Computed values

crystal & space group & case & functional & remark & result \\
\hline
CaCu4P2 & P42/mnm & r2SCAN structure & DFT (PBEsol) & - & ρ₀λ product along a (constant mean free path approximation) 41.2 ×10⁻¹⁶ Ω m²; ρλ along the c axis at constant λ 17.0 ×10⁻¹⁶ Ω m²; resistivity-mean free path product ρλ in the constant-λ approximation (from the orientationally averaged conductivity) 27.9 ×10⁻¹⁶ Ω m² \\
SrPt5 & P6/mmm & r2SCAN structure & r²SCAN with spin–orbit coupling & - & ρ₀λ product along a (constant mean free path approximation) 17.6 ×10⁻¹⁶ Ω m²; ρλ along the c axis at constant λ 11.6 ×10⁻¹⁶ Ω m²; resistivity-mean free path product ρλ in the constant-λ approximation (from the orientationally averaged conductivity) 15.0 ×10⁻¹⁶ Ω m² \\
monoclinic Nb7P4 & #12 & r2SCAN-relaxed structure, b < c < a & r2SCAN meta-GGA & - & resistivity-mean free path product ρλ in the constant-λ approximation (from the orientationally averaged conductivity) 21.3 ×10⁻¹⁶ Ω m² \\
Ru3Al2B2 & Cmmm & r2SCAN structure, axes c < a < b & r2SCAN meta-GGA & - & ρ₀λ product along a (constant mean free path approximation) 13.3 ×10⁻¹⁶ Ω m²; b-axis ρ₀λ figure of merit in the constant-mean-free-path approximation 21.7 ×10⁻¹⁶ Ω m²; ρλ along the c axis at constant λ 11.8 ×10⁻¹⁶ Ω m²; resistivity-mean free path product ρλ in the constant-λ approximation (from the orientationally averaged conductivity) 14.6 ×10⁻¹⁶ Ω m² \\
ScAu4 & I4/m & r2SCAN structure & r²SCAN with spin–orbit coupling & - & ρ₀λ product along a (constant mean free path approximation) 17.6 ×10⁻¹⁶ Ω m²; ρλ along the c axis at constant λ 17.2 ×10⁻¹⁶ Ω m²; resistivity-mean free path product ρλ in the constant-λ approximation (from the orientationally averaged conductivity) 17.4 ×10⁻¹⁶ Ω m² \\
MnP-type iridium monosilicide & - & geometry optimized at the r²SCAN level, axis convention b < a < c & HSE06 hybrid DFT & the lattice has imaginary phonons at 295 K in one or more functionals & ρ₀λ product along a (constant mean free path approximation) 84.8 ×10⁻¹⁶ Ω m²; b-axis ρ₀λ figure of merit in the constant-mean-free-path approximation 8.36 ×10⁻¹⁶ Ω m²; ρλ along the c axis at constant λ 26.7 ×10⁻¹⁶ Ω m²; resistivity-mean free path product ρλ in the constant-λ approximation (from the orientationally averaged conductivity) 17.8 ×10⁻¹⁶ Ω m² \\
tetragonal Zr2Ga & #140 & structure optimized with r2SCAN & DFT (PBEsol) & - & ρ₀λ product along a (constant mean free path approximation) 14.5 ×10⁻¹⁶ Ω m²; ρλ along the c axis at constant λ 9.09 ×10⁻¹⁶ Ω m²; resistivity-mean free path product ρλ in the constant-λ approximation (from the orientationally averaged conductivity) 12.1 ×10⁻¹⁶ Ω m² \\
Cu2TiAl & Fm-3m & - & DFT (PBEsol) & not checked against measurements & ρ₀ × λ, isotropic constant electron mean free path 11.4 ×10⁻¹⁶ Ω m² \\
hexagonal LaMgAg & #189 & structure optimized with r2SCAN & HSE06 hybrid DFT & - & ρ₀λ product along a (constant mean free path approximation) 22.1 ×10⁻¹⁶ Ω m²; ρλ along the c axis at constant λ 10.5 ×10⁻¹⁶ Ω m²; resistivity-mean free path product ρλ in the constant-λ approximation (from the orientationally averaged conductivity) 16.1 ×10⁻¹⁶ Ω m² \\
orthorhombic HfCoAs & #62 & geometry optimized at the r²SCAN level, axis convention b < a < c & HSE06 hybrid DFT & its Fermi surface is small, so slight doping could change this greatly & ρ₀λ product along a (constant mean free path approximation) 335 ×10⁻¹⁶ Ω m²; b-axis ρ₀λ figure of merit in the constant-mean-free-path approximation 154 ×10⁻¹⁶ Ω m²; ρλ along the c axis at constant λ 302 ×10⁻¹⁶ Ω m²; resistivity-mean free path product ρλ in the constant-λ approximation (from the orientationally averaged conductivity) 235 ×10⁻¹⁶ Ω m² \\
C14 Laves phase KAu2 & P63/mmc & r2SCAN structure & r²SCAN with spin–orbit coupling & - & ρ₀λ product along a (constant mean free path approximation) 20.6 ×10⁻¹⁶ Ω m²; ρλ along the c axis at constant λ 21.1 ×10⁻¹⁶ Ω m²; resistivity-mean free path product ρλ in the constant-λ approximation (from the orientationally averaged conductivity) 20.8 ×10⁻¹⁶ Ω m² \\
ZrAs2 & Pnma & r2SCAN structure, axes b < a < c & DFT (PBEsol) & - & ρ₀λ product along a (constant mean free path approximation) 48.6 ×10⁻¹⁶ Ω m²; b-axis ρ₀λ figure of merit in the constant-mean-free-path approximation 74.9 ×10⁻¹⁶ Ω m²; ρλ along the c axis at constant λ 155 ×10⁻¹⁶ Ω m²; resistivity-mean free path product ρλ in the constant-λ approximation (from the orientationally averaged conductivity) 74.3 ×10⁻¹⁶ Ω m² \\
cubic Ir3Sn7 & #229 & structure optimized with r2SCAN & DFT (PBEsol) & - & ρ₀ × λ, isotropic constant electron mean free path 87.2 ×10⁻¹⁶ Ω m² \\
shandite Rh3Tl2S2 & - & structure optimized with r2SCAN & r²SCAN with spin–orbit coupling & - & ρ₀λ product along a (constant mean free path approximation) 20.4 ×10⁻¹⁶ Ω m²; ρλ along the c axis at constant λ 17.4 ×10⁻¹⁶ Ω m²; resistivity-mean free path product ρλ in the constant-λ approximation (from the orientationally averaged conductivity) 19.3 ×10⁻¹⁶ Ω m² \\
C49 titanium disilicide & - & after r2SCAN structural relaxation, unit cell with a < c < b & LAK & - & ρ₀λ product along a (constant mean free path approximation) 18.8 ×10⁻¹⁶ Ω m²; b-axis ρ₀λ figure of merit in the constant-mean-free-path approximation 43.3 ×10⁻¹⁶ Ω m²; ρλ along the c axis at constant λ 17.7 ×10⁻¹⁶ Ω m²; resistivity-mean free path product ρλ in the constant-λ approximation (from the orientationally averaged conductivity) 22.6 ×10⁻¹⁶ Ω m² \\
tetragonal SrRu2As2 & #139 & structure optimized with r2SCAN & HSE06 hybrid DFT & - & ρ₀λ product along a (constant mean free path approximation) 25.2 ×10⁻¹⁶ Ω m²; ρλ along the c axis at constant λ 23.4 ×10⁻¹⁶ Ω m²; resistivity-mean free path product ρλ in the constant-λ approximation (from the orientationally averaged conductivity) 24.6 ×10⁻¹⁶ Ω m² \\